Calculated properties

Calculations on a surface Ru atom (bonded to 9 Ru, and to C and Si of the adsorbate; 0.1 Å above the adsorbate-free surface's top heavy atom) beside reacted SiMe3Cl (split into C3H9Si (on Ru) and Cl (on Ru)) on bare Ru(0001) (coverage 0.99 per nm²) with r2SCAN+rVV10 (remark: other products may be lower) yield a shortest Ru–Ru bond of 2.62 Å, a largest bonded Ru–Ru distance of 2.75 Å, an interatomic distance of the Ru-C bond (substrate to adsorbate) of 2.54 Å and an interatomic distance of the Ru-Si bond (substrate to adsorbate) of 2.65 Å.